{"compound": "Mg2PtSn", "space_group": "P4/mmm", "method": "r2SCAN meta-GGA", "ρλ figure of merit for c-axis transport [10⁻¹⁶ Ω m²]": 12.19}
{"compound": "Ca3PdAg2", "space_group": "P4/mmm", "method": "DFT (PBEsol)", "ρλ figure of merit for c-axis transport [10⁻¹⁶ Ω m²]": 13.67, "Voigt-Reuss-Hill Poisson ratio ν_VRH": 0.303, "longitudinal sound speed in the polycrystalline material [km s⁻¹]": 3.802, "transverse wave speed c_T in a polycrystalline solid [km s⁻¹]": 2.020, "Debye temperature (elastic) [K]": 236.2}